DFT results

Q: What does DFT-r2SCAN give for HfNb2TiO8 in Pm?
A: The lattice constant a is 4.799 Å, the lattice constant b is 3.038 Å, the lattice constant c is 9.586 Å, the density is 6.417 g/cm³, the mean distance to the nearest neighbour is 1.994 Å and the β of the conventional cell is 90.04 °.

Task: estimate the DFT-PBEsol result for a sheet of TaSnTe4 (+1% biaxial strain in its plane).
Answer: work function 5.02 eV